First-principles data

crystal	system	method	remark	average bond length around B [Å]	B displacement from the substitutional site [Å]	average first-shell distance around the replaced atom in the undoped lattice [Å]
diamond (Fd-3m) with 3.12% of the C atoms replaced by B (5.5×10²¹ cm⁻³)	periodic dopant array, charge state q = 0, cell fixed to the undoped r2SCAN lattice, local symmetry -43m	r2SCAN	not checked against measurements	1.583	0.00	1.541